First-principles data

Formula; Space group; Case; Method; Remark; Result
Al5P2As3; R3m; +1% biaxial strain in the (0001) plane; PBE+D3(BJ); -; computed band gap 1.51 eV
Co4WTi; F-43m; -2% uniaxial strain along [110]; MACE-MPA-0 (machine-learned potential); -; "strain energy 3.489 meV per atom; uniaxial stress σ (positive in tension) -4.580 GPa"
IrPtSi2; P2_1/m; -; DFT (PBE); -; volume 14.9 Å3/atom
CrSe3; Ama2; -; PBE+D3(BJ); doubtful; "crystallographic density Dx 5.141 g/cm^3; average nearest-neighbor distance 2.216 Å; cell parameter a 5.881 Å; length of lattice vector b 10.34 Å; length of lattice vector c 6.136 Å; average Se-site bond length (first coordination sphere) 2.243 Å"
Ti2CN; R-3m; -; DFT (PBE); -; volume 9.9 Å3/atom
AuPd2; Cmcm; -; DFT (PBE); -; N(E) within ~0.2 eV of EF 1.227 states/eV per atom
LaLuSc2O6; I-42m; -; SevenNet-0 (machine-learned potential); -; heat of formation -3.45 eV/atom
FeSe2; P63/mmc; -; hybrid DFT (HSE06); -; magnetization M 0.67 μ_B/atom